Computed values

With TASK, we obtain for V_O near the a-HfO2/a-InGa3Zn2O8 interface (5.0 Å from interface 2 in a-InGa3Zn2O8, coordinated by 2 Ga and 1 In) (remark: one site in one model; one charge is only metastable; the glass itself may hold the carrier; a nearby site is lower; a lower state of another sort isn't counted; includes a wider rearrangement of the stack; not converged with the cell's size; a lower structure may be missing; the same calculation in HSE06 missed its lab check) a Fermi level above the amorphous InGa3Zn2O8 VBM at which charge states +2 and +1 have equal formation energy of 3.03 eV.